{"compound": "Mo", "space_group": "Im-3m", "system": "Cl-H pair (Cl on Mo's site and interstitial H), 108-site supercell, 2.89 Å apart, sharing no host neighbours, H beside 4 Mo", "method": "DFT-r2SCAN", "shortest H-Mo distance [Å]": 1.80}